Computed values

With PET-OMat-S (machine-learned potential), we obtain for Al2GaInN6Sc2 (space group C2) (C2-type order, 57% pairs of dissimilar atoms) an E_rel (reference: C2 ordering, 71% unlike pairs) of -5.637 meV/atom.